First-principles data

According to DFT (PBEsol), PbSeS (No. 31) (remark: doubtful: the cell and its end members may not have kept one structure) has an alloy formation enthalpy from the Pnnm parent compounds PbSe2 and PbS2 of 9.158 meV atom⁻¹.